Simulation summary

Task: estimate the r2SCAN result for Ba substituting for Th in ThAu (Cmcm) (1 in 12).
Answer: density of states within about 0.4 eV of the Fermi level 0.997 states/eV per atom

Q: What does revPBE give for the hexagonal GdCl3(0001) surface (thickness t = 8.1 Å)?
A: The computed band gap is 2.78 eV.

Task: estimate the PBE result for an oxygen substitutional on nitrogen (ON) in Zr3N2 (R-3c) (1 in every 12 substituted) (remark: doubtful: it includes the strain energy of another functional's geometry).
Answer: substitution energy -1.86 eV

Task: estimate the PBE result for Cs2PbCdBr2Cl4 (P4/mmm).
Answer: volume 35.6 Å³/atom

Q: What does LDA give for a ruthenium substitutional on palladium (RuPd) (next to 12 Pd) in PtPd2 (P-3m1) (1 in every 16 substituted) (remark: doubtful)?
A: The density of states within about 0.4 eV of the Fermi level is 1.565 states/eV per atom.

Q: What does LDA give for a neutral arsenic vacancy defect (VAs) in AlAs (I-4m2) (biaxially strained by -1% in the (001) plane, supercell of 32 atoms, aluminum-rich) (remark: doubtful: it includes the strain energy of another functional's geometry)?
A: The defect formation energy is 3.08 eV.

Q: What does PET-MAD-S 1.6+D3(BJ) (machine-learned potential) give for Zn2SeTe (P3m1)?
A: The lowest optical phonon at the zone centre (negative if imaginary) is 49.97 cm⁻¹.

Task: estimate the PBE result for CoCuAl2 (Cmme).
Answer: volume 12.5 Å³/atom

Task: estimate the r²SCAN+rVV10 result for a nitrogen substitutional on oxygen (NO) (site 3 of 3) in GeSn3O8 (Immm) (1 in every 16 substituted) (remark: doubtful: it includes the strain energy of another functional's geometry).
Answer: substitution energy 4.42 eV

Task: estimate the LDA result for RuSi (R-3m).
Answer: density of states within about 0.4 eV of the Fermi level 0.156 states/eV per atom

Q: What does PBE give for the o-ZrRuP(010) surface (thickness t = 5.8 Å)?
A: The work function is 4.10 eV.

Task: estimate the LDA result for neutral antisite arsenic on the cobalt sublattice (AsCo) in CaCo2As2 (I4/mmm) (25-atom supercell).
Answer: density of states within about 0.4 eV of the Fermi level 0.713 states/eV per atom, spin polarisation near the Fermi level -3.40 %, net spin moment of the cell 3.639 μB and largest spin moment on one atom 0.531 μB